| crystal | symmetry | method | result |
|---|---|---|---|
| Ta5Mo2 | P-1, no. 2 | DFT (r2SCAN) | real part ε1 of the complex permittivity for 633 nm light -2.4; imaginary part of the dielectric constant at a wavelength of 633 nm 21 |
| Ba2MnPtO6 | P-3m1, no. 164 | r²SCAN+U | absolute value of the nuclear quadrupole coupling constant of manganese 4.36 MHz; frequency of the uppermost Mn NQR line 1.31 MHz; principal EFG component Vzz at the O site -10.1 ×10²¹ V/m²; electric field gradient asymmetry η at the oxygen nucleus 0.87; absolute value of the nuclear quadrupole coupling constant of oxygen 6.28 MHz; frequency of the uppermost O NQR line 1.70 MHz |
| CsCl-type iron monosilicide | - | DFT (r2SCAN) | reflectance at a wavelength of 450 nm 43 %; reflectance at a wavelength of 550 nm 50 %; reflectance at a wavelength of 633 nm 45 %; reflectance at a wavelength of 650 nm 44 % |
| BaRh2Zn | R3m, no. 160 | DFT (r2SCAN) | reflectance at a wavelength of 450 nm 45 %; reflectance at a wavelength of 550 nm 50 %; reflectance at a wavelength of 633 nm 52 %; reflectance at a wavelength of 650 nm 53 % |